First-principles data

HSE06 (relaxed in HSE06) run on interstitial H in amorphous In-Si-Zn oxide (In:Si:Zn = 3:1:2) (remark: a learned potential made the glass; probably too shallow; leaves out levels buried in the valence band) finished: standard deviation over sites of the filled Kohn-Sham level of H (charge -1) = 0.31 eV
HSE06 (relaxed in HSE06) run on H_i defect in amorphous In-Sc oxide, cation ratio In:Sc = 5:1 (remark: a learned potential made the glass; probably too shallow; leaves out levels buried in the valence band) finished: standard deviation over sites of the filled Kohn-Sham level of H (charge -1) = 0.21 eV